theta-Al2O3 (C2/m), Ge substituting for O (site 2 of 3), 1 in 36
functional: DFT (r2SCAN)
substitution energy E_sub: 12.63 eV

K₃Cu₃P₂ (R-3m), neutral potassium vacancy (VK) (14-fold site), 32-atom cell, from the pure elements
functional: optB88-vdW
remark: doubtful: it includes the strain energy of another functional's geometry
formation energy E_f: 2.15 eV

La3Pd3Ge, (010) film, about 9 Å thick (on the ordered crystal's own axes), with Sc for the outermost La
functional: hybrid DFT (HSE06)
E_vac − EF: 3.46 eV

Ba3Fe2SnO9 (P4/mmm), Cr substituting for Fe, 1 in 4
functional: DFT (r2SCAN)
remark: doubtful: the run may have ended in a false, metastable or unconverged electronic or spin state
lattice parameter a: 4.031 Å
unit-cell parameter c: 11.96 Å
avg. dopant–NN distance (6 neighbors): 1.934 Å
ΔV/V (per-atom volumes): 0.489 %

HfZrNi₂Ge₄ (P4mm), yttrium substitutional on zirconium (YZr), 1 in 4
functional: r2SCAN+rVV10+SOC
density of states N(E) averaged over approximately EF ± 0.4 eV: 0.578 states/eV per atom

TaNb7N4 (P3m1), B substituting for N (site 2 of 4), 1 in 16
functional: DFT (r2SCAN)
remark: doubtful
substitution energy E_sub: 0.88 eV

Eu₅Pd₂ (C2/c), (001) slab, 3.8 Å film
functional: DFT (r2SCAN)
theoretical energy gap: 0.00 eV

PdNi₄ (I4/m), (110) slab, 4.0 Å film
functional: HSE03
magnetic moment: 0.81 μB/atom